Simulation summary

When the (112) surface of Mn6AlSi (C2/m) is calculated with r²SCAN, the work function is 4.40 eV.
We ran r²SCAN on the (20-21) surface of CaNi2Zn3 (P6/mmm) (no spin) and found that its work function is 4.00 eV.
We ran r2SCAN+rVV10 on the (010) surface of La3Sb2S (Fddd) and found that its work function is 3.16 eV.
We ran r²SCAN on a UAl(1 0 1) slab (Pmma) and found that its work function is 3.83 eV.
We ran r2SCAN+rVV10 on a CsHg<sub>3</sub>Bi(1 0 0) slab (I4mm) and found that its work function is 3.29 eV.
We ran r²SCAN on an Y<sub>3</sub>ZnN(1 1 0) slab (Pm-3m) and found that its work function is 2.54 eV.
When a TaVC(0 0 1) slab (P2/m) is calculated with r2SCAN+rVV10, the work function is 4.91 eV.
We ran r2SCAN+rVV10 on a Na<sub>7</sub>Cd<sub>2</sub>(10-16) slab (P-3m1) and found that its work function is 2.77 eV.
We ran r²SCAN on a MgCu2-type BaRh<sub>2</sub>(1 1 1) slab and found that its work function is 2.00 eV.
We ran r²SCAN on the (110) surface of Sc6In2O (Fm-3m) and found that its work function is 3.43 eV.
We ran r²SCAN on a BaAu<sub>3</sub>Cd<sub>2</sub>(2 2 1) slab (Cmcm) and found that its work function is 3.50 eV.
When the (010) surface of Au2GeO3 (Cmc21) is calculated with r²SCAN, the work function is 6.14 eV.
We ran r²SCAN on a Nb<sub>3</sub>Si(1 3 0) slab (I-4) and found that its work function is 4.09 eV.
When the (40-3) surface of Fe8Co2Ga (C2/m) is calculated with r²SCAN, the work function is 4.82 eV.
When a Hf<sub>3</sub>NbC<sub>2</sub>N<sub>2</sub>(01-18) slab (R-3m) is calculated with r²SCAN, the work function is 2.69 eV.
We ran r²SCAN on a Rh<sub>3</sub>Te<sub>2</sub>(1 3 0) slab (Cmcm) and found that its work function is 4.54 eV.